Simulation summary

PBEsol run on Ti3Nb2C4 in C2/m finished: DOS near EF (about ±0.2 eV) = 0.352 states/eV per atom
LAK run on HfNb2MoC4 in C2/m, ε = +1.5% along [001], all other strain components zero finished: DOS near EF (about ±0.2 eV) = 0.398 states/eV per atom
HSE06+D3(BJ) run on Zr2TaS5Te in Cm, ε_biax = +1% in the (001) plane, all other strains zero finished: DOS near EF (about ±0.2 eV) = 0.277 states/eV per atom, strain energy = 2.179 meV per atom, half-trace of the in-plane stress tensor (compression negative) = 1.606 GPa
LAK run on TaNi6Ga in P4/mmm finished: DOS near EF (about ±0.2 eV) = 0.272 states/eV per atom
HSE12s run on Cu3Se2 in R32, under biaxial strain of +3.6% in the (0001) plane finished: DOS near EF (about ±0.2 eV) = 0.436 states/eV per atom
HSE06 run on Nb2Al in I4/mmm finished: DOS near EF (about ±0.2 eV) = 0.859 states/eV per atom, mean magnitude of the group velocity on the Fermi surface = 3.174 10⁵ m/s, VRH shear modulus G = 26.88 GPa, Young's modulus E in the Hill approximation = 76.11 GPa, elastic stiffness c11 = 201.2 GPa, elastic stiffness c12 = 185.2 GPa
PBEsol run on AlB2-type molybdenum diboride, under biaxial strain of +3% in the (11-20) plane finished: DOS near EF (about ±0.2 eV) = 0.515 states/eV per atom, mean magnitude of the group velocity on the Fermi surface = 6.211 10⁵ m/s, strain energy = 29.55 meV per atom, half-trace of the in-plane stress tensor (compression negative) = 17.50 GPa
PBEsol run on NbInF3 in Pm-3m finished: DOS near EF (about ±0.2 eV) = 1.222 states/eV per atom
HSE06 run on ScCrW4 in Cm, P = 6 GPa finished: DOS near EF (about ±0.2 eV) = 0.531 states/eV per atom
r²SCAN run on TaCo2 in Fd-3m, under biaxial strain of +0.75% in the (001) plane finished: DOS near EF (about ±0.2 eV) = 0.788 states/eV per atom, spin polarization P close to the Fermi level = 23.42 %, largest local magnetic moment (spin contribution) = 1.514 μB
PBEsol run on FeCo2Ga4 in I4/mmm, under biaxial strain of +2.4% in the (001) plane finished: DOS near EF (about ±0.2 eV) = 0.544 states/eV per atom, largest local magnetic moment (spin contribution) = 0.642 μB, strain energy = 7.791 meV per atom, half-trace of the in-plane stress tensor (compression negative) = 4.588 GPa
HSE06 run on Ni3Co in P63/mmc, under biaxial strain of +2.4% in the (0001) plane (remark: doubtful: the cells may be in different spin or electronic states, so their differences needn't come from the stated change) finished: DOS near EF (about ±0.2 eV) = 0.411 states/eV per atom, spin polarization P close to the Fermi level = -52.51 %, largest local magnetic moment (spin contribution) = 2.145 μB; vs experiment: unstrained Ni3Co (Fm-3m): ordered moment 1.9 μB (for Co, neutron diffraction)
LDA run on PtPdSi2 in Pmc21 finished: DOS near EF (about ±0.2 eV) = 0.250 states/eV per atom
BEEF-vdW run on titanium(IV) sulfide in R-3m, P = 4 GPa finished: DOS near EF (about ±0.2 eV) = 0.159 states/eV per atom, mean magnitude of the group velocity on the Fermi surface = 2.989 10⁵ m/s
rMS-RPBEl run on SnGeTe3 in P-31m finished: DOS near EF (about ±0.2 eV) = 0.378 states/eV per atom
r²SCAN run on Zr3Ta3Si4 in Amm2 finished: DOS near EF (about ±0.2 eV) = 0.294 states/eV per atom
HISS run on CaPt2Au4 in I4/mmm, uniaxial strain ∥ [110]: +1.2% finished: DOS near EF (about ±0.2 eV) = 0.290 states/eV per atom
r2SCAN-L run on Ni4In in Imma finished: DOS near EF (about ±0.2 eV) = 0.857 states/eV per atom, spin polarization P close to the Fermi level = -46.59 %, largest local magnetic moment (spin contribution) = 0.380 μB
PBEsol+SOC run on MgLa2VO6 in R-3 finished: DOS near EF (about ±0.2 eV) = 0.454 states/eV per atom, largest local magnetic moment (spin contribution) = 0.913 μB, largest magnitude of the atomic orbital moment μL = 0.022 μB
PBEsol run on MnPdGa2 in P4/mmm (remark: not the ground state) finished: DOS near EF (about ±0.2 eV) = 0.442 states/eV per atom, mean magnitude of the group velocity on the Fermi surface = 4.244 10⁵ m/s, spin polarization P close to the Fermi level = -36.85 %, VRH shear modulus G = 60.43 GPa, Young's modulus E in the Hill approximation = 160.6 GPa, elastic stiffness c11 = 272.6 GPa
r²SCAN run on MnFe3PdNi5 in Pmm2 (remark: doubtful: it relaxed to a cell whose proportions differ from the given one's by over 8%) finished: DOS near EF (about ±0.2 eV) = 0.626 states/eV per atom, spin polarization P close to the Fermi level = -53.71 %, VRH shear modulus G = 70.82 GPa, Young's modulus E in the Hill approximation = 187.4 GPa, largest local magnetic moment (spin contribution) = 3.726 μB, VRH Poisson's ratio = 0.323
BEEF-vdW run on dimanganese boride in I4/mcm finished: DOS near EF (about ±0.2 eV) = 0.911 states/eV per atom
mTASK run on YSc2S3 in P-3m1, uniaxial strain ∥ [11-20]: -2% finished: DOS near EF (about ±0.2 eV) = 0.432 states/eV per atom
rSCAN run on MgPd3Cu2 in P-3m1, ε_biax = +4.5% in the (10-10) plane, all other strains zero finished: DOS near EF (about ±0.2 eV) = 0.211 states/eV per atom, strain energy = 50.28 meV per atom, half-trace of the in-plane stress tensor (compression negative) = 11.52 GPa